Calculated properties

formula; symmetry; theory; remark; highest-frequency Γ mode without LO–TO splitting [cm^-1]
Ba2CoO3; Immm, orthorhombic; rigid-ion Morse (force field); "doubtful: it relaxed to a cell whose proportions differ from the given one's by over 8%; without LO-TO splitting"; 504